First-principles data

According to HSEsol, LaScPt2Zn (I-4m2, #119) (+3% biaxial strain in the (001) plane) has a volume of 20.9 Å³/atom.